Computed values

* V3IrN in #63: r²SCAN plasma energy ħω_p 2.40 eV, vF,rms 1.92 ×10⁵ m/s, product of resistivity and mean free path 18.2 ×10⁻¹⁶ Ω m², lowest plasma frequency ωp 1.73 eV, maximum plasma energy ħω_p 2.97 eV, electrical resistivity times electron mean free path (ρ·λ) for transport along the best axis 13.4 ×10⁻¹⁶ Ω m²
* La2Pd9Sn4 in #164: r²SCAN plasma energy ħω_p 4.13 eV, vF,rms 5.18 ×10⁵ m/s, product of resistivity and mean free path 16.0 ×10⁻¹⁶ Ω m², lowest plasma frequency ωp 2.49 eV, maximum plasma energy ħω_p 4.74 eV, electrical resistivity times electron mean free path (ρ·λ) for transport along the best axis 12.5 ×10⁻¹⁶ Ω m²
* Zr6NiIr5 in Immm: r²SCAN plasma energy ħω_p 4.49 eV, vF,rms 4.77 ×10⁵ m/s, product of resistivity and mean free path 12.3 ×10⁻¹⁶ Ω m², lowest plasma frequency ωp 3.56 eV, maximum plasma energy ħω_p 5.70 eV, electrical resistivity times electron mean free path (ρ·λ) for transport along the best axis 7.60 ×10⁻¹⁶ Ω m²
* Ti3PdC in #12: r²SCAN plasma energy ħω_p 2.12 eV, vF,rms 1.82 ×10⁵ m/s, product of resistivity and mean free path 21.9 ×10⁻¹⁶ Ω m², lowest plasma frequency ωp 1.94 eV, maximum plasma energy ħω_p 2.24 eV, electrical resistivity times electron mean free path (ρ·λ) for transport along the best axis 19.3 ×10⁻¹⁶ Ω m²
* NiSnAs in Pmn21: r²SCAN plasma energy ħω_p 4.87 eV, vF,rms 7.72 ×10⁵ m/s, product of resistivity and mean free path 16.4 ×10⁻¹⁶ Ω m², lowest plasma frequency ωp 3.02 eV, maximum plasma energy ħω_p 6.23 eV, electrical resistivity times electron mean free path (ρ·λ) for transport along the best axis 9.83 ×10⁻¹⁶ Ω m²
* CrO2 in #62: r2SCAN+U plasma energy ħω_p 1.01 eV, vF,rms 1.75 ×10⁵ m/s, product of resistivity and mean free path 88.8 ×10⁻¹⁶ Ω m², lowest plasma frequency ωp 0.91 eV, maximum plasma energy ħω_p 1.15 eV, electrical resistivity times electron mean free path (ρ·λ) for transport along the best axis 75.9 ×10⁻¹⁶ Ω m² [expt.: CrO2 (rutile, P42/mnm): plasma energy = 2 eV (film, approximate, decoupled (unscreened) plasma energy, optical reflectivity)]
* V3P in #82: r²SCAN plasma energy ħω_p 1.68 eV, vF,rms 1.36 ×10⁵ m/s, product of resistivity and mean free path 25.7 ×10⁻¹⁶ Ω m², lowest plasma frequency ωp 1.59 eV, maximum plasma energy ħω_p 1.83 eV, electrical resistivity times electron mean free path (ρ·λ) for transport along the best axis 23.4 ×10⁻¹⁶ Ω m²
* ScMo2B2 in #127: r²SCAN plasma energy ħω_p 4.09 eV, vF,rms 4.74 ×10⁵ m/s, product of resistivity and mean free path 14.8 ×10⁻¹⁶ Ω m², lowest plasma frequency ωp 3.55 eV, maximum plasma energy ħω_p 5.01 eV, electrical resistivity times electron mean free path (ρ·λ) for transport along the best axis 10.7 ×10⁻¹⁶ Ω m²